Calculated properties

1. 15R-SiC [R3m], +1% uniaxial strain along [0001], other dimensions held: r2SCAN calculated bandgap 2.29 eV [experiment: unstrained SiC (15R, R3m): band gap 3.02 eV]